First-principles data

Calculations on scission of surface-bound SiCl2CH3 into surface-bound CH3 and SiCl2 on the Ni/Si termination of NiSi(111) with harmonic transition-state theory on rev-vdW-DF2 (remark: this method missed its lab check on barriers) yield a lg(k_fwd/s⁻¹) at 200 °C of 2.8, a lg(k_fwd/s⁻¹) at 300 °C of 4.5, a lg(k_fwd/s⁻¹) at 400 °C of 5.7 and a common logarithm of the rate constant of the back reaction in s⁻¹ per site, at 300 °C and unit coverages of 0.4.

With r²SCAN-D4//ωB97X-D3(BJ), we obtain for the gas-phase dissociation WOCl4(NCMe) → WOCl4 + MeCN (NCMe: acetonitrile) (remark: not checked against measurements) a bond dissociation energy D_0 of 0.68 eV.

With PBEsol on r²SCAN+rVV10 geometries, we obtain for a polar Pca2_1 Hf0.5Zr0.5O2(001) slab between the (110) faces of two tungsten electrodes shorted together (8 cation planes thick, ordered alloy, at -1% biaxial strain, bcc W strained to fit the film, abrupt single-domain model, polarization counted from cubic fluorite) (remark: the same calculation in HSE06 missed its lab check) a conduction-band offset from the electrode Fermi level (P away from the interface) of 1.42 eV, an E_C − E_F at the interface that the polarisation points towards of 1.61 eV, a p-type Schottky barrier with polarisation pointing away from the interface of 2.64 eV and a φ_Bp at the interface where P points from the film into the electrode of 2.45 eV.

Calculations on rutile-type TiO2 with 2 substitutional Al on the Ti sublattice and 1 vacancy on the O sublattice per 8-formula-unit cell (lowest arrangement found, (101) film strained 50% of the way to the lattice of MoO2, space group P1) with PBEsol (remark: not checked against measurements) yield a lowest optical phonon frequency ω(Γ) for the 23-atom cell with no LO-TO correction of 86 cm-1 and a highest Γ-point optical phonon frequency (23-atom cell, without LO-TO splitting) of 838 cm-1.

With PBE0-D3(BJ)/SMD//B3LYP-D4 with no outer waters, we obtain for the reaction [Ti(OH)4(H2O)2] (distorted octahedral, S = 0) → [Ti(OH)4(H2O)] (trigonal bipyramidal, S = 0) in water (balanced by liquid water) (remark: not checked against measurements) a ΔG° at 25 °C of -18.9 kJ/mol.

Calculations on the reaction CH3CHCH2* → CH2CHCH2* + H* on Co(0001) with rev-vdW-DF2 yield a C-H separation at the saddle point for the dissociating bond of 1.48 Å, an imaginary frequency of the transition state (magnitude, rigid slab) of 878 cm-1, a net adsorbate charge at the transition state from Bader analysis of -0.38 e and a ΔZPE‡ (forward) of -0.13 eV.

With rev-vdW-DF2, we obtain for an adlayer of NH3 on Rh(211) (1.07 nm² cell) an electron work function at a surface coverage of 0.9 nm⁻² of 4.29 eV, an average QTAIM (Bader) charge per adsorbate at 0.9 nm⁻² of 0.18 e, an electron work function at a surface coverage of 3.7 nm⁻² of 2.96 eV, an average QTAIM (Bader) charge per adsorbate at 3.7 nm⁻² of 0.11 e, an electron work function at a surface coverage of 5.6 nm⁻² of 2.14 eV and an average QTAIM (Bader) charge per adsorbate at 5.6 nm⁻² of 0.05 e.

With r²SCAN + dilute-defect thermodynamics, we obtain for CoSi (space group P213) (0.2 at.% excess Co) (remark: this method missed its lab check on diffusion in compounds; a lower path may exist) an effective diffusion activation energy at 300 °C, divacancy mechanism, including formation and migration terms of 3.77 eV.